DFT results

Compound & Symmetry & Theory & net magnetization [Bohr magnetons per atom] \\
\hline
cubic Ir₄Ca₃Ge₄ & I4̄3m & r²SCAN & 0.0 \\